Calculations on a sheet of Ga6Te5S with PBE (remark: doubtful: the cell and its end members may not have kept one structure) yield a mixing energy relative to isostructural GaS and GaTe sheets of 12.52 meV/atom.